m-HfO₂, point defect Auᵢ, charge 0, spin 1/2, about C1 symmetry, nucleus: Hf with 7 O at 2.03 to 2.29 Å, 4.39 Å from the atom with the most spin
functional: DFT-HSE06
remark: hardly checked against measurements for such a metal; this charge is never the stable one; the isotropic part lacks core polarization
smallest-magnitude principal value of the ¹⁷⁷Hf hyperfine tensor: 27.0 MHz
hafnium-177 hyperfine interaction tensor eigenvalue with the middle absolute value: 27.6 MHz
largest-magnitude principal value of the ¹⁷⁷Hf hyperfine tensor: 31.8 MHz